| compound | case | functional | remark | result |
|---|---|---|---|---|
| gaseous GaMe(Me-amd) | name: (N,N'-dimethylacetamidinato)(methyl)gallium | binary-encounter-Bethe (BEB) theory on G0W0 levels//ωB97X-D3(BJ) | not checked against measurements | total electron-impact ionization cross section Q_ion(8 eV) 0.316 Å²; total electron-impact ionization cross section Q_ion(10 eV) 1.08 Å²; total electron-impact ionization cross section Q_ion(12 eV) 2.08 Å²; total electron-impact ionization cross section Q_ion(15 eV) 4.26 Å²; total electron-impact ionization cross section Q_ion(20 eV) 9.11 Å²; total electron-impact ionization cross section Q_ion(30 eV) 15.9 Å² |
| gaseous Mo(CO)4(N2) | name: tetracarbonyl(dinitrogen)molybdenum | binary-encounter-Bethe (BEB) theory on G0W0 levels//ωB97X-D3(BJ) | not checked against measurements | total electron-impact ionization cross section Q_ion(8 eV) 0.00544 Å²; total electron-impact ionization cross section Q_ion(10 eV) 1.00 Å²; total electron-impact ionization cross section Q_ion(12 eV) 1.99 Å²; total electron-impact ionization cross section Q_ion(15 eV) 3.32 Å²; total electron-impact ionization cross section Q_ion(20 eV) 7.15 Å²; total electron-impact ionization cross section Q_ion(30 eV) 13.6 Å² |
| gaseous GaMe(iPr) | name: isopropyl(methyl)gallium | binary-encounter-Bethe (BEB) theory on G0W0 levels//ωB97X-D3(BJ) | not checked against measurements | total electron-impact ionization cross section Q_ion(8 eV) 0.186 Å²; total electron-impact ionization cross section Q_ion(10 eV) 0.659 Å²; total electron-impact ionization cross section Q_ion(12 eV) 1.25 Å²; total electron-impact ionization cross section Q_ion(15 eV) 2.96 Å²; total electron-impact ionization cross section Q_ion(20 eV) 6.63 Å²; total electron-impact ionization cross section Q_ion(30 eV) 11.6 Å² |
| gaseous Al(NH2)2 | name: diamidoaluminium | binary-encounter-Bethe (BEB) theory on G0W0 levels//ωB97X-D3(BJ) | not checked against measurements | total electron-impact ionization cross section Q_ion(8 eV) 0.00410 Å²; total electron-impact ionization cross section Q_ion(10 eV) 0.415 Å²; total electron-impact ionization cross section Q_ion(12 eV) 1.20 Å²; total electron-impact ionization cross section Q_ion(15 eV) 2.34 Å²; total electron-impact ionization cross section Q_ion(20 eV) 4.36 Å²; total electron-impact ionization cross section Q_ion(30 eV) 6.96 Å² |
| gaseous Fe(OH)(Me-amd) | name: (N,N'-dimethylacetamidinato)(hydroxo)iron | binary-encounter-Bethe (BEB) theory on G0W0 levels//ωB97X-D3(BJ) | not checked against measurements | total electron-impact ionization cross section Q_ion(8 eV) 0.00953 Å²; total electron-impact ionization cross section Q_ion(10 eV) 0.449 Å²; total electron-impact ionization cross section Q_ion(12 eV) 1.31 Å²; total electron-impact ionization cross section Q_ion(15 eV) 3.21 Å²; total electron-impact ionization cross section Q_ion(20 eV) 7.55 Å²; total electron-impact ionization cross section Q_ion(30 eV) 14.0 Å² |
| gaseous Ta(NEt2) | name: (diethylamido)tantalum | binary-encounter-Bethe (BEB) theory on G0W0 levels//ωB97X-D3(BJ) | not checked against measurements | total electron-impact ionization cross section Q_ion(8 eV) 1.21 Å²; total electron-impact ionization cross section Q_ion(10 eV) 2.96 Å²; total electron-impact ionization cross section Q_ion(12 eV) 4.58 Å²; total electron-impact ionization cross section Q_ion(15 eV) 7.21 Å²; total electron-impact ionization cross section Q_ion(20 eV) 11.8 Å²; total electron-impact ionization cross section Q_ion(30 eV) 17.7 Å² |
| gaseous Ru(acac)(CO) | name: (acetylacetonato)(carbonyl)ruthenium | binary-encounter-Bethe (BEB) theory on G0W0 levels//ωB97X-D3(BJ) | not checked against measurements | total electron-impact ionization cross section Q_ion(8 eV) 0.0369 Å²; total electron-impact ionization cross section Q_ion(10 eV) 1.02 Å²; total electron-impact ionization cross section Q_ion(12 eV) 2.38 Å²; total electron-impact ionization cross section Q_ion(15 eV) 4.77 Å²; total electron-impact ionization cross section Q_ion(20 eV) 10.1 Å²; total electron-impact ionization cross section Q_ion(30 eV) 17.8 Å² |
| gaseous Ru(allyl) | name: (allyl)ruthenium | binary-encounter-Bethe (BEB) theory on Hartree-Fock orbitals with an ωB97M-V threshold | not checked against measurements | total electron-impact ionization cross section Q_ion(8 eV) 0.145 Å² |
| gaseous IrCp(PH3) | name: (cyclopentadienyl)(phosphine)iridium | binary-encounter-Bethe (BEB) theory on G0W0 levels//ωB97X-D3(BJ) | not checked against measurements | total electron-impact ionization cross section Q_ion(8 eV) 0.624 Å²; total electron-impact ionization cross section Q_ion(10 eV) 2.31 Å²; total electron-impact ionization cross section Q_ion(12 eV) 4.31 Å²; total electron-impact ionization cross section Q_ion(15 eV) 7.65 Å²; total electron-impact ionization cross section Q_ion(20 eV) 13.3 Å²; total electron-impact ionization cross section Q_ion(30 eV) 20.7 Å² |
| gaseous MoCpCl(CO)3 | name: tricarbonylchloro(cyclopentadienyl)molybdenum | binary-encounter-Bethe (BEB) theory on G0W0 levels//ωB97X-D3(BJ) | not checked against measurements | total electron-impact ionization cross section Q_ion(8 eV) 0.0193 Å²; total electron-impact ionization cross section Q_ion(10 eV) 0.772 Å²; total electron-impact ionization cross section Q_ion(12 eV) 2.41 Å²; total electron-impact ionization cross section Q_ion(15 eV) 5.27 Å²; total electron-impact ionization cross section Q_ion(20 eV) 11.3 Å²; total electron-impact ionization cross section Q_ion(30 eV) 20.4 Å² |
| gaseous CoCp(C2Me2)(CO) | name: (2-butyne)(carbonyl)(cyclopentadienyl)cobalt | binary-encounter-Bethe (BEB) theory on Hartree-Fock orbitals with an ωB97M-V threshold | not checked against measurements; its ionization threshold is unsure | total electron-impact ionization cross section Q_ion(8 eV) 0.133 Å²; total electron-impact ionization cross section Q_ion(10 eV) 0.814 Å²; total electron-impact ionization cross section Q_ion(12 eV) 1.96 Å²; total electron-impact ionization cross section Q_ion(15 eV) 3.81 Å²; total electron-impact ionization cross section Q_ion(20 eV) 8.40 Å²; total electron-impact ionization cross section Q_ion(30 eV) 16.1 Å² |
| gaseous Mo(C4H6)(CO)3 | name: (butadiene)tricarbonylmolybdenum | binary-encounter-Bethe (BEB) theory on G0W0 levels//ωB97X-D3(BJ) | not checked against measurements | total electron-impact ionization cross section Q_ion(8 eV) 0.150 Å²; total electron-impact ionization cross section Q_ion(10 eV) 1.26 Å²; total electron-impact ionization cross section Q_ion(12 eV) 2.55 Å²; total electron-impact ionization cross section Q_ion(15 eV) 4.76 Å²; total electron-impact ionization cross section Q_ion(20 eV) 10.0 Å²; total electron-impact ionization cross section Q_ion(30 eV) 17.8 Å² |
| gaseous RuI | name: ruthenium monoiodide | binary-encounter-Bethe (BEB) theory on Hartree-Fock orbitals with an ωB97M-V threshold | not checked against measurements; Hartree-Fock's electronic state differs from DFT's, so it's rougher | total electron-impact ionization cross section Q_ion(8 eV) 0.000395 Å²; total electron-impact ionization cross section Q_ion(10 eV) 1.00 Å² |
| gaseous Rh(SiH3)(CO) | name: carbonyl(silyl)rhodium | binary-encounter-Bethe (BEB) theory on G0W0 levels//ωB97X-D3(BJ) | not checked against measurements | total electron-impact ionization cross section Q_ion(8 eV) 0.00193 Å²; total electron-impact ionization cross section Q_ion(10 eV) 0.558 Å²; total electron-impact ionization cross section Q_ion(12 eV) 1.60 Å²; total electron-impact ionization cross section Q_ion(15 eV) 3.61 Å²; total electron-impact ionization cross section Q_ion(20 eV) 6.88 Å²; total electron-impact ionization cross section Q_ion(30 eV) 11.2 Å² |
| gaseous SiMe2(nPr) | name: dimethyl(propyl)silicon | binary-encounter-Bethe (BEB) theory on G0W0 levels//ωB97X-D3(BJ) | not checked against measurements | total electron-impact ionization cross section Q_ion(8 eV) 0.111 Å²; total electron-impact ionization cross section Q_ion(10 eV) 0.488 Å²; total electron-impact ionization cross section Q_ion(12 eV) 1.12 Å²; total electron-impact ionization cross section Q_ion(15 eV) 3.13 Å²; total electron-impact ionization cross section Q_ion(20 eV) 7.78 Å²; total electron-impact ionization cross section Q_ion(30 eV) 14.1 Å² |